First-principles data

formula & symmetry & case & theory & theoretical band gap [eV] \\
\hline
Pd$_{5}$In & No. 65 & strained +3.6% in shear between [010] and [100] & HSE & 0.00 \\
BaCa$_{3}$S$_{4}$ & No. 65 & - & HSE & 3.21 \\